{"compound": "ScGaNb2O8", "space_group": "P2", "system": "1 + 1 superlattice", "method": "LDA", "remark": "doubtful: it includes the strain energy of another functional's geometry", "formation energy per atom [eV per atom]": -3.21}
{"compound": "Au2Sn2Sr", "space_group": "P4/nmm", "method": "PBEsol", "formation energy per atom [eV per atom]": -0.61}
{"compound": "AsIn2LiS2", "space_group": "I-4m2", "method": "LDA", "formation energy per atom [eV per atom]": -0.77}
{"compound": "ZrTiMn2Co2Ga2", "space_group": "P-4m2", "system": "2 + 2 superlattice", "method": "MACE-MPA-0 (machine-learned potential)", "formation energy per atom [eV per atom]": -0.32}
{"compound": "BBi2In2P", "space_group": "I-4m2", "method": "r²SCAN", "formation energy per atom [eV per atom]": 0.26}
{"compound": "ordered Ti3Te0.5S0.5", "space_group": "C2/m", "system": "2 + 2 superlattice", "method": "PET-OMAD-S (machine-learned potential)", "formation energy per atom [eV per atom]": -0.65}
{"compound": "CePt4", "space_group": "I4/mmm", "method": "SevenNet-l3i5 (machine-learned potential)", "formation energy per atom [eV per atom]": -0.70}
{"compound": "TaPd", "space_group": "P4/nmm", "method": "RPA@r2SCAN", "formation energy per atom [eV per atom]": -0.39}